formula & case & functional & remark & contrib. of named motion to band [%] \\
\hline
α-cristobalite SiO2(101) with 4.9 single silanols per nm² & band of the umbrella of CH3 bonded to C (mixed with the wag of CH2 bonded to C and O; 3 modes per cell) at the reacting site after the step O-H* + Hf(OEt)4 → O-Hf(OEt)3* + EtOH, 1.6 nm² cell & r2SCAN+rVV10 & the product may have lower forms & 64 \\
hydroxylated α-Al2O3(0001), with 15.3 bridging OH per nm² & band of the bend of OH bonded to two Al (mixed with the Si-O stretch of O bonded to two Al and Si; the higher in wavenumber of 2 such; 7 modes per cell) at the reacting site before the step O-SiMe3* + ZnEt2 → O-ZnEt* + SiMe3Et (earlier: SiMe3(NMe2) binds at O-H and loses NMe2 as HNMe2), 1.4 nm² cell & r2SCAN+rVV10 & - & 76 \\